Calculations on Zr incorporated on the Y sublattice in Y2RuAgC [P4/mmm] (1 of 12 replaced) with optB88-vdW yield an average DOS within approximately ±0.4 eV of the Fermi level of 0.452 states/eV per atom.
Calculations on Ca4IrRh2PtSi4 [Pm] with DFT-PBEsol yield an average DOS within approximately ±0.4 eV of the Fermi level of 0.489 states/eV per atom and a ΔE_mix vs. P21/m Ca2PtRhSi2 and P21/m Ca2IrRhSi2 of -1.917 meV atom⁻¹.